Compound; Symmetry; Case; Functional; Result; experiment
tetragonal TaSi5Ge6; P-4m2, tetragonal; neutral Si-on-Ge antisite defect (Si_Ge) (site 1 of 3), 24-atom supercell; PBE; average DOS within approximately ±0.4 eV of the Fermi level 0.326 states/eV per atom; -
AlGa3As4; Cm; -; HSE06@PBE; calculated electronic band gap 1.49 eV; Ga0.75Al0.25As (alloy, F-43m): band gap 1.81 eV (film, 300 K, direct, reflectivity)